Relaxed structures from a DFT study of W on Ga's site near the interface of amorphous Al2O3 on amorphous InGaZnO4

They can include metastable forms and reference structures, such as a clean host or a free molecule. Learned potentials proposed many of the starting structures, and made any amorphous part.

A periodic cell (Al52Ga19In20O158WZn20, charge +1), relaxed in r2SCAN:
270
Lattice="11 0 0 0 11 0 0 0 25.6374" pbc="T T T"
O 0.23 9.812 0.126
W 8.024 3.683 0.328
Zn 3.476 0.594 0.643
In 2.773 4.033 0.558
O 5.764 7.541 0.771
Zn 6.547 10.656 0.797
In 9.354 8.922 0.962
O 6.157 3.038 1.083
O 7.667 5.307 1.104
In 3.616 7.709 1.074
O 1.472 7.763 1.084
O 4.021 5.525 1.244
In 0.23 6.144 1.319
Ga 5.831 5.825 1.437
O 9.139 3.084 1.595
O 3.297 9.879 1.576
O 0.223 0.794 1.673
O 3.038 2.235 1.676
Zn 0.237 2.704 1.67
Zn 1.405 9.727 1.782
O 0.993 4.36 2.203
O 5.678 0.173 2.396
O 8.711 10.337 2.434
O 9.65 7.305 2.455
Ga 5.915 2.007 2.574
Ga 10.248 0.105 3.09
O 4.288 7.742 3.112
O 6.307 5.724 3.219
Zn 8.356 5.966 3.306
Ga 2.893 2.025 3.518
O 0.37 9.608 3.457
O 7.423 1.847 3.558
O 1.058 6.627 3.557
In 4.179 9.87 3.558
Zn 8.982 2.833 3.751
O 4.705 2.612 3.872
Ga 1.341 4.806 4.035
Ga 10.729 7.872 3.952
O 2.811 0.338 4.162
O 9.382 4.592 4.242
Zn 5.006 4.655 4.21
In 7.366 10.802 4.172
Zn 2.865 7.086 4.253
O 10.174 1.362 4.414
O 1.626 2.962 4.435
O 3.193 5.16 4.601
In 5.982 7.399 4.571
O 5.9 9.437 4.654
Zn 1.506 10.137 5.056
O 7.924 6.858 5.156
O 2.876 8.782 5.156
O 8.794 10.01 5.488
O 6.255 4.091 5.61
Ga 5.603 2.373 5.653
O 10.682 8.057 5.74
Zn 0.152 2.975 5.807
O 6.587 0.896 5.899
O 0.849 4.942 5.92
In 8.396 4.856 6.106
O 4.942 6.76 6.257
In 9.729 0.588 6.439
In 2.76 4.132 6.522
O 4.008 2.335 6.614
O 9.436 2.761 6.731
In 8.732 8.215 6.686
Zn 0.319 6.55 6.839
O 0.818 10.786 6.766
In 3.791 8.31 6.998
Zn 2.631 0.937 7.164
O 1.403 2.608 7.32
O 4.117 10.415 7.335
Zn 5.689 5.426 7.502
O 9.466 6.274 7.476
In 6.341 10.811 7.647
O 1.717 7.717 7.689
O 7.051 8.819 7.821
O 7.403 4.489 7.924
Ga 0.803 9.347 7.969
O 8.447 0.454 8.12
O 4.034 4.504 8.117
In 8.074 2.568 8.498
O 6.051 1.874 8.589
Ga 4.388 2.711 8.623
O 10.101 9.054 8.67
In 0.323 3.117 9.043
Zn 8.56 5.544 9.114
O 4.181 8.354 9.099
O 3.296 1.198 9.152
Ga 3.872 10.25 9.248
O 5.943 6.164 9.36
O 1.944 9.8 9.404
O 10.927 1.156 9.629
O 9.446 3.795 9.638
Zn 2.277 7.649 9.659
In 6.316 8.197 9.694
O 5.688 10.422 9.834
In 9.334 10.916 9.985
O 1.845 3.965 10.086
Zn 1.63 0.532 10.183
Ga 10.018 7.922 10.216
O 8.351 7.093 10.291
Ga 4.732 5.286 10.397
Zn 6.103 1.292 10.541
O 4.623 3.411 10.452
O 0.534 6.961 10.455
O 8.045 1.514 10.573
O 3.239 6.412 10.812
Ga 2.974 3.012 11.279
O 9.797 9.404 11.363
O 2.206 1.43 11.739
In 9.175 2.835 11.713
In 1.322 5.394 11.66
O 3.418 9.354 11.825
Zn 7.557 6.289 11.991
Ga 4.269 7.519 12.001
O 5.935 8.497 11.978
O 5.473 5.94 12.079
O 5.214 1.237 12.234
O 10.964 3.729 12.154
O 8.145 4.534 12.403
Zn 5.038 10.337 12.364
O 2.878 4.231 12.62
O 10.136 1.124 12.793
Ga 0.956 1.305 13.057
Ga 9.832 8.952 13.162
O 8.353 7.739 13.27
Ga 2.307 9.111 13.298
O 0.58 8.267 13.448
Zn 4.398 4.917 13.463
O 3.263 7.349 13.514
Ga 5.952 2.041 13.668
O 0.644 5.598 13.72
O 7.808 2.191 13.775
Ga 6.738 8.453 13.766
Al 0.023 3.993 13.906
O 1.556 10.766 13.857
O 5.899 3.839 14.041
O 6.295 10.207 14.043
Al 7.772 4.06 14.057
O 0.992 2.594 14.341
Al 0.689 6.998 14.701
O 9.532 9.935 14.667
In 9.321 1.05 14.788
O 9.492 3.843 14.827
O 7.496 5.58 15.035
O 3.169 9.263 15.081
O 5.755 7.618 15.206
Al 3.683 7.532 15.315
O 5.33 1.453 15.352
O 4.152 5.717 15.356
Al 1.996 10.482 15.565
Al 6.202 10.94 15.637
O 10.269 7.264 15.688
O 3.095 3.418 15.815
Al 5.854 5.703 15.807
O 2.022 6.795 15.799
Al 8.687 6.516 16.001
Al 1.434 2.545 16.082
Al 2.506 5.063 16.105
O 7.831 0.318 16.211
Al 9.874 9.004 16.186
O 2.288 1.02 16.271
O 0.727 4.271 16.338
O 8.193 8.243 16.33
O 0.569 9.69 16.306
Al 4.629 2.781 16.364
O 10.564 1.869 16.462
Al 9.878 3.587 16.637
O 5.765 4.114 16.756
O 5.565 9.771 16.776
Al 6.524 8.223 16.891
O 8.098 2.825 17.193
O 8.963 5.163 17.163
O 4.008 7.69 17.296
O 6.658 6.393 17.352
Al 7.31 4.343 17.56
Al 7.901 1.177 17.739
O 2.806 10.226 17.72
Al 4.238 9.334 17.832
O 4.335 1.967 17.89
O 2.621 5.198 17.887
Al 1.085 9.626 17.991
Al 2.693 1.086 18.106
O 1.569 2.54 18.082
Al 2.758 6.885 18.293
O 10.145 9.105 18.31
O 10.324 3.505 18.474
Al 1.144 4.304 18.49
O 1.406 7.989 18.478
O 6.498 0.556 18.642
Al 10.89 1.777 18.597
O 9.313 0.811 18.718
O 6.742 8.512 18.683
O 0.849 0.173 18.808
O 0.153 5.788 18.784
Al 9.491 5.074 19.084
Al 7.224 6.807 19.091
Al 10.716 7.479 19.085
O 7.514 4.756 19.275
O 8.97 6.868 19.264
Al 5.135 1.536 19.423
Al 9.487 10.267 19.538
O 4.575 9.371 19.632
Al 6.397 9.982 19.751
O 3.396 0.935 19.86
O 3.438 6.73 19.934
O 5.957 6.389 20.297
O 0.369 1.856 20.42
O 6 2.85 20.402
O 1.751 4.227 20.36
O 8.019 10.126 20.45
Al 0.938 0.162 20.672
Al 6.266 4.65 20.692
Al 4.84 7.757 20.684
O 9.884 4.737 20.793
O 0.149 7.613 20.81
O 2.107 9.767 20.805
O 5.628 0.375 20.89
Al 3.757 10.523 20.902
Al 2.909 5.419 21.01
O 10.44 10.262 20.985
O 6.2 8.758 21.443
Al 1.062 3.008 21.48
Al 0.005 5.986 21.527
Al 6.619 1.737 21.71
O 4.357 4.594 21.719
Al 1.706 8.169 21.682
O 3.61 8.162 21.973
O 7.333 4.859 22.147
O 1.734 6.238 22.063
Al 7.634 9.527 22.059
O 8.28 2.361 22.308
Al 9.094 4.171 22.286
O 0.954 0.364 22.49
O 2.504 2.504 22.51
O 10.911 3.552 22.731
O 3.807 10.966 22.712
Al 10.608 10.098 22.772
Al 4.053 3.28 22.869
O 9.887 5.945 22.9
O 9.065 8.927 22.911
O 7.14 0.092 22.984
O 5.484 2.157 23.043
O 0.764 8.744 23.2
Al 2.375 0.855 23.276
Al 6.634 5.639 23.587
Al 4.173 8.03 23.596
Al 5.354 10.972 23.619
Al 8.462 1.201 23.676
Al 9.351 7.349 23.739
O 5.287 6.713 23.803
O 9.922 0.311 24.055
O 5.392 9.253 24.124
O 7.712 6.933 24.229
Al 0.037 3.874 24.439
O 4.006 3.323 24.649
O 6.538 4.237 24.646
O 9.228 4.122 24.651
O 2.861 8.092 24.715
O 2.056 0.578 24.947
Al 5.676 2.587 24.924
Al 6.514 8.076 24.918
O 7.631 1.951 25.049
Al 1.064 8.344 24.954
O 5.231 0.773 25.231
O 10.342 7.475 25.218
O 0.225 2.42 25.347
O 1.1 5.007 25.25
Al 0.292 0.626 25.404
O 7.606 9.361 25.582

A periodic cell (Al52Ga19In20O158WZn20, charge -2, net moment 1 μB), relaxed in r2SCAN:
270
Lattice="11 0 0 0 11 0 0 0 25.6374" pbc="T T T"
O 7.615 9.438 0.145
O 0.373 9.969 0.138
W 8.448 3.758 0.292
In 2.595 3.986 0.434
O 5.764 7.111 0.573
Zn 3.543 0.623 0.71
Zn 6.929 0.119 0.822
In 9.465 9.136 1.042
O 5.764 3.201 1.134
Ga 5.705 5.247 1.089
O 9.035 5.387 1.074
In 3.639 7.544 1.058
O 1.467 7.785 1.112
O 3.853 5.41 1.247
In 0.061 6.219 1.292
O 3.379 9.848 1.523
O 0.273 1.006 1.619
O 2.964 2.271 1.638
Zn 0.062 2.916 1.568
O 9.03 2.752 1.698
Zn 1.497 9.718 1.805
O 0.91 4.473 2.213
O 8.712 10.671 2.343
O 5.743 0.324 2.356
O 9.627 7.584 2.543
Ga 5.814 2.158 2.599
O 6.397 5.521 2.852
Ga 10.31 0.319 3.024
Zn 8.417 5.941 3.055
O 4.283 7.714 3.063
O 0.369 9.77 3.425
Ga 2.801 2.102 3.461
In 4.236 9.905 3.479
O 1.026 6.754 3.618
Zn 8.889 2.906 3.709
O 7.219 2.07 3.759
O 4.573 2.717 3.878
O 2.821 0.382 4.034
Zn 4.984 4.734 4.039
Ga 1.303 4.908 4
Ga 10.725 8.031 3.981
In 7.329 10.935 4.138
O 9.398 4.645 4.206
Zn 2.851 7.165 4.275
In 6.002 7.329 4.336
O 10.141 1.479 4.413
O 1.603 3.053 4.442
O 6.006 9.381 4.401
O 3.177 5.239 4.565
O 7.911 6.876 5.01
Zn 1.566 10.248 5.023
O 2.941 8.89 5.117
O 8.76 10.096 5.421
Ga 5.556 2.447 5.576
O 6.154 4.2 5.561
Zn 0.058 3.088 5.741
O 6.33 0.845 5.829
O 10.665 8.2 5.771
O 0.821 5.021 5.899
In 8.315 4.924 6.005
O 4.991 6.856 6.145
In 9.715 0.643 6.416
In 2.718 4.177 6.451
O 3.949 2.398 6.585
In 8.641 8.282 6.6
O 9.366 2.82 6.69
O 0.803 10.835 6.731
Zn 0.269 6.624 6.797
In 3.875 8.384 6.968
Zn 2.554 1.009 7.171
O 1.315 2.652 7.258
Zn 5.646 5.502 7.426
O 9.393 6.334 7.361
O 4.045 10.499 7.359
O 1.757 7.743 7.619
O 6.926 8.899 7.726
In 6.258 10.916 7.666
O 7.362 4.551 7.862
Ga 0.772 9.337 7.875
O 8.361 0.539 8.034
O 3.987 4.581 8.079
O 5.982 1.945 8.514
In 8.031 2.639 8.463
Ga 4.31 2.765 8.542
O 10.088 8.982 8.56
In 0.285 3.073 9.011
Zn 8.557 5.6 9.02
O 4.173 8.433 9.095
O 3.154 1.312 9.155
O 5.926 6.255 9.305
Ga 3.757 10.328 9.258
O 1.867 9.838 9.361
O 9.447 3.867 9.581
Zn 2.297 7.643 9.589
O 10.679 1.181 9.731
In 6.38 8.3 9.69
O 5.48 10.598 9.979
In 9.01 10.836 9.993
O 1.829 3.903 10.056
Zn 1.382 0.49 10.198
Ga 10.071 7.935 10.154
Ga 4.755 5.308 10.334
O 8.412 7.071 10.284
O 4.627 3.411 10.398
O 0.572 6.915 10.386
O 7.9 1.685 10.531
Zn 5.963 1.527 10.555
O 3.249 6.406 10.783
Ga 2.962 2.921 11.216
O 10.044 9.388 11.339
In 9.211 2.838 11.614
In 1.353 5.353 11.61
O 2.123 1.366 11.722
O 3.364 9.333 11.851
O 5.495 5.932 12.032
Zn 7.592 6.254 11.952
Ga 4.256 7.526 11.975
O 5.896 8.517 11.975
O 10.974 3.721 12.123
Zn 5.044 10.383 12.164
O 5.122 1.31 12.304
O 8.17 4.499 12.424
O 2.909 4.165 12.558
O 10.121 1.189 12.864
Ga 0.956 1.261 13.118
Ga 9.856 8.889 13.08
O 8.327 7.74 13.217
Ga 2.306 9.091 13.343
Zn 4.4 4.918 13.405
O 3.313 7.302 13.525
O 0.602 8.213 13.496
Ga 5.904 2.054 13.741
O 0.706 5.517 13.721
Ga 6.711 8.462 13.734
O 7.752 2.171 13.879
Al 0.014 3.938 13.871
O 6.3 10.212 14.05
O 1.513 10.725 13.954
O 5.893 3.873 14.093
Al 7.797 4.024 14.072
O 1.026 2.593 14.373
O 9.525 9.899 14.574
Al 0.702 6.914 14.696
In 9.291 1.029 14.811
O 9.521 3.816 14.855
O 7.525 5.535 15.06
O 3.117 9.194 15.13
O 5.775 7.582 15.208
Al 3.7 7.478 15.325
O 5.329 1.427 15.43
O 4.161 5.663 15.377
O 10.245 7.173 15.636
Al 1.944 10.394 15.675
Al 6.21 10.904 15.653
Al 5.87 5.602 15.794
O 2.025 6.739 15.804
O 3.086 3.361 15.889
Al 9.854 8.925 16.014
Al 1.412 2.496 16.134
Al 2.528 5.023 16.134
Al 8.678 6.444 16.078
O 7.85 0.238 16.252
O 2.238 0.956 16.337
O 8.228 8.204 16.373
O 0.466 9.623 16.411
O 10.557 1.84 16.479
Al 4.606 2.715 16.462
O 0.728 4.231 16.463
Al 9.874 3.545 16.693
O 5.758 4.051 16.824
O 5.557 9.729 16.785
Al 6.53 8.18 16.896
O 8.093 2.744 17.223
O 8.951 5.091 17.22
O 4.023 7.648 17.299
O 6.687 6.348 17.353
Al 7.318 4.258 17.62
O 2.736 10.111 17.726
Al 7.915 1.098 17.787
Al 4.225 9.296 17.842
O 2.639 5.187 17.907
O 4.279 1.861 17.958
O 1.552 2.494 18.142
Al 0.99 9.525 18.119
Al 2.623 0.983 18.179
Al 2.789 6.863 18.324
Al 1.147 4.286 18.484
O 10.278 3.438 18.57
O 1.394 7.881 18.558
O 10.218 9.034 18.627
O 6.498 0.48 18.671
Al 10.898 1.751 18.701
O 6.786 8.472 18.689
O 9.332 0.765 18.782
O 0.87 0.152 18.87
O 0.106 5.69 18.892
Al 7.229 6.761 19.109
O 7.488 4.654 19.334
Al 9.467 4.983 19.266
Al 10.712 7.374 19.284
O 8.95 6.773 19.367
Al 5.093 1.411 19.475
O 4.599 9.303 19.628
Al 9.507 10.256 19.679
Al 6.418 9.912 19.789
O 3.364 0.767 19.928
O 3.5 6.744 19.947
O 1.862 4.236 20.286
O 5.969 6.342 20.288
O 5.959 2.744 20.396
O 0.444 1.863 20.509
O 8.019 10.128 20.531
Al 6.131 4.58 20.703
Al 4.89 7.714 20.726
Al 0.991 0.154 20.752
O 2.037 9.677 20.825
O 5.614 0.278 20.923
O 9.738 4.681 21.039
Al 2.973 5.428 20.983
O 0.14 7.396 21
Al 3.742 10.313 21.006
O 10.453 10.34 21.115
Al 1.337 3 21.439
O 6.261 8.695 21.444
O 4.395 4.513 21.558
Al 6.537 1.632 21.725
Al 0.151 5.722 21.841
Al 1.676 8.112 21.76
O 3.688 8.343 21.966
O 1.947 6.28 22.127
Al 7.644 9.499 22.132
O 8.224 2.153 22.197
O 7.156 4.748 22.207
Al 8.739 3.915 22.275
O 2.743 2.402 22.402
O 1.057 0.37 22.569
O 0.576 3.999 22.628
O 3.893 10.895 22.801
Al 4.165 3.327 22.859
Al 10.654 10.16 22.88
O 9.107 8.989 22.979
O 7.091 0.01 23.096
O 5.619 2.315 23.088
Al 2.508 0.869 23.306
O 10.208 6.016 23.292
O 0.798 8.781 23.263
O 5.092 6.438 23.434
Al 6.612 5.693 23.622
Al 4.196 7.892 23.586
Al 8.41 1.208 23.745
Al 9.4 7.426 23.82
Al 5.37 10.789 23.786
O 9.172 3.824 24.028
O 9.939 0.41 24.104
O 7.668 7.057 24.137
O 5.437 9.069 24.209
Al 10.981 4.199 24.257
O 4.071 3.454 24.614
O 2.891 8.034 24.72
O 2.151 0.761 24.976
Al 5.727 2.629 25.001
O 6.672 4.51 24.973
Al 1.104 8.398 25.012
O 7.553 1.907 25.135
Al 6.641 8.143 25.145
O 5.227 0.793 25.238
O 0.308 2.664 25.216
O 1.036 5.194 25.272
O 10.302 7.712 25.314
Al 0.392 0.824 25.403

A periodic cell (Al52Ga19In20O158WZn20, charge -1), relaxed in r2SCAN:
270
Lattice="11 0 0 0 11 0 0 0 25.6374" pbc="T T T"
O 0.33 9.938 0.115
W 8.512 3.909 0.22
O 7.592 9.413 0.182
In 2.679 4.01 0.364
O 5.751 7.094 0.599
Zn 3.578 0.658 0.695
Zn 6.956 0.172 0.751
In 9.453 9.101 1.013
O 5.736 3.335 1.137
O 8.202 5.407 1.148
In 3.625 7.576 1.056
O 1.456 7.795 1.109
In 0.094 6.181 1.22
Ga 5.679 5.316 1.267
O 3.811 5.449 1.322
Zn 0.254 2.878 1.544
O 3.371 9.882 1.517
O 0.284 0.969 1.601
O 2.937 2.307 1.634
O 9.169 2.933 1.569
Zn 1.489 9.752 1.769
O 5.758 0.375 2.326
O 0.829 4.505 2.268
O 8.736 10.644 2.329
O 9.653 7.482 2.478
Ga 5.843 2.219 2.561
Ga 10.321 0.298 3.01
O 6.277 5.607 3.035
O 4.279 7.774 3.06
Zn 8.342 5.991 3.156
O 0.366 9.745 3.404
Ga 2.825 2.123 3.463
In 4.231 9.949 3.46
O 7.303 2.092 3.64
Zn 8.969 2.933 3.623
O 1.051 6.761 3.636
O 4.607 2.71 3.889
Ga 10.728 8.003 3.94
O 2.81 0.403 4.033
Ga 1.285 4.923 4.034
In 7.335 10.973 4.08
Zn 4.935 4.741 4.161
O 9.361 4.671 4.206
Zn 2.852 7.186 4.244
O 10.167 1.493 4.375
In 5.965 7.395 4.374
O 5.982 9.453 4.438
O 1.631 3.067 4.459
O 3.148 5.267 4.635
O 7.884 6.894 5.019
Zn 1.551 10.25 5.005
O 2.925 8.902 5.107
O 8.738 10.104 5.388
Ga 5.549 2.443 5.606
O 6.15 4.188 5.619
O 10.631 8.181 5.734
O 6.47 0.921 5.847
Zn 0.086 3.053 5.761
O 0.787 5.002 5.923
In 8.323 4.906 6.026
O 5 6.865 6.175
In 9.709 0.641 6.371
In 2.705 4.166 6.491
O 3.97 2.379 6.622
In 8.633 8.28 6.561
O 9.378 2.807 6.691
O 0.812 10.839 6.722
Zn 0.247 6.628 6.788
In 3.809 8.361 6.948
Zn 2.579 0.993 7.172
O 1.34 2.648 7.29
O 4.093 10.469 7.324
Zn 5.644 5.465 7.425
O 9.379 6.353 7.391
O 1.707 7.754 7.628
In 6.303 10.878 7.627
O 7.019 8.889 7.793
O 7.373 4.524 7.876
Ga 0.783 9.378 7.905
O 8.42 0.5 8.058
O 3.99 4.557 8.101
In 8.05 2.611 8.459
O 6.022 1.909 8.578
Ga 4.354 2.75 8.593
O 10.091 9.089 8.638
In 0.294 3.135 9.027
Zn 8.532 5.583 9.04
O 4.15 8.388 9.066
O 3.244 1.243 9.155
Ga 3.831 10.288 9.223
O 5.905 6.197 9.307
O 1.911 9.83 9.372
O 9.418 3.832 9.611
Zn 2.256 7.662 9.606
O 10.879 1.198 9.689
In 6.29 8.227 9.662
O 5.625 10.463 9.859
In 9.294 10.902 9.908
O 1.841 3.934 10.082
Zn 1.579 0.536 10.205
Ga 10.009 7.922 10.153
Ga 4.704 5.302 10.344
O 8.336 7.097 10.262
O 4.609 3.42 10.428
O 0.52 6.944 10.405
Zn 6.073 1.34 10.541
O 8.022 1.513 10.549
O 3.215 6.43 10.788
Ga 2.969 2.978 11.276
O 9.814 9.399 11.316
In 1.322 5.377 11.628
In 9.179 2.813 11.674
O 2.201 1.395 11.778
O 3.371 9.354 11.865
O 5.462 5.937 12.036
Zn 7.547 6.254 11.951
Ga 4.24 7.523 11.991
O 5.894 8.508 11.972
O 10.958 3.71 12.121
O 5.202 1.253 12.257
Zn 5.022 10.346 12.324
O 8.146 4.504 12.408
O 2.889 4.223 12.597
O 10.143 1.15 12.842
Ga 0.969 1.268 13.123
Ga 9.811 8.901 13.086
O 8.311 7.722 13.221
Zn 4.405 4.922 13.443
O 0.566 8.231 13.446
Ga 2.29 9.102 13.35
O 3.28 7.319 13.528
Ga 5.93 2.033 13.713
O 0.646 5.546 13.691
O 7.784 2.17 13.821
Ga 6.699 8.431 13.755
Al 0.002 3.95 13.871
O 1.505 10.728 13.965
O 5.893 3.839 14.054
Al 7.779 4.037 14.066
O 6.267 10.186 14.063
O 1.025 2.61 14.361
O 9.504 9.901 14.579
Al 0.679 6.936 14.672
In 9.302 1.029 14.807
O 9.501 3.833 14.841
O 7.491 5.544 15.054
O 3.106 9.2 15.132
O 5.758 7.586 15.222
Al 3.671 7.48 15.337
O 5.329 1.426 15.4
O 4.153 5.67 15.379
O 10.228 7.187 15.617
Al 1.937 10.396 15.698
Al 6.196 10.902 15.667
Al 5.855 5.639 15.836
O 2 6.736 15.778
O 3.08 3.368 15.882
Al 9.838 8.93 16.025
Al 1.402 2.501 16.126
Al 2.506 5.025 16.136
Al 8.668 6.443 16.062
O 7.841 0.238 16.24
O 2.23 0.966 16.333
O 10.547 1.843 16.436
Al 4.6 2.715 16.445
O 0.718 4.232 16.441
O 8.214 8.203 16.365
O 0.451 9.623 16.418
Al 9.867 3.542 16.681
O 5.755 4.054 16.809
O 5.54 9.726 16.795
Al 6.528 8.191 16.915
O 8.092 2.735 17.202
O 8.937 5.09 17.205
O 3.992 7.643 17.3
O 6.67 6.362 17.364
Al 7.314 4.241 17.613
O 2.717 10.111 17.708
Al 7.917 1.093 17.783
Al 4.202 9.29 17.848
O 4.278 1.852 17.938
O 2.625 5.19 17.906
O 1.539 2.497 18.144
Al 0.973 9.525 18.131
Al 2.616 0.988 18.177
Al 2.776 6.859 18.352
Al 1.142 4.287 18.495
O 10.273 3.435 18.554
O 1.389 7.889 18.588
O 10.207 9.031 18.64
O 6.5 0.477 18.661
Al 10.899 1.756 18.742
O 6.797 8.476 18.697
O 9.337 0.765 18.776
O 0.866 0.154 18.882
O 0.1 5.698 18.858
Al 7.226 6.761 19.118
Al 9.47 4.984 19.243
O 7.487 4.639 19.323
Al 10.704 7.368 19.305
O 8.945 6.764 19.374
Al 5.088 1.407 19.461
O 4.59 9.284 19.623
Al 9.499 10.261 19.689
Al 6.415 9.907 19.793
O 3.354 0.763 19.914
O 3.487 6.737 19.968
O 1.844 4.244 20.309
O 5.96 6.334 20.282
O 5.938 2.726 20.393
O 0.445 1.863 20.535
O 8.011 10.146 20.54
Al 6.131 4.559 20.684
Al 4.891 7.71 20.735
Al 0.994 0.146 20.766
O 2.041 9.672 20.837
O 5.586 0.254 20.897
O 9.787 4.656 21.001
Al 2.966 5.426 21.013
O 0.121 7.362 21.031
Al 3.754 10.318 21.003
O 10.452 10.333 21.123
Al 1.332 3.004 21.473
O 6.266 8.696 21.453
O 4.4 4.516 21.562
Al 6.551 1.574 21.718
Al 1.672 8.102 21.765
Al 0.146 5.684 21.878
O 3.688 8.335 21.973
O 8.231 2.137 22.051
Al 8.755 3.885 22.19
O 7.197 4.764 22.156
O 1.936 6.277 22.161
Al 7.633 9.544 22.155
O 2.748 2.388 22.416
O 1.061 0.352 22.584
O 0.587 4 22.677
Al 4.191 3.3 22.832
O 3.912 10.894 22.806
Al 10.633 10.161 22.89
O 9.093 8.981 23.002
O 7.084 0.065 23.072
O 5.649 2.311 23.071
Al 2.519 0.847 23.31
O 10.078 5.885 23.307
O 0.773 8.759 23.265
O 5.104 6.451 23.461
Al 6.618 5.678 23.579
Al 4.208 7.911 23.59
Al 8.56 1.498 23.738
Al 9.377 7.391 23.799
Al 5.4 10.823 23.79
O 9.207 3.418 23.919
O 9.955 0.455 24.099
O 7.656 7.038 24.15
O 5.439 9.089 24.235
Al 10.941 4.169 24.32
O 4.127 3.487 24.584
O 2.895 8.046 24.722
O 6.787 4.393 24.808
O 2.171 0.69 24.982
Al 5.802 2.705 24.975
Al 1.107 8.389 25
O 5.26 0.848 25.242
O 7.599 1.946 25.207
O 0.413 2.637 25.216
O 1.113 5.191 25.241
Al 6.628 8.122 25.151
O 10.296 7.638 25.303
Al 0.403 0.8 25.369
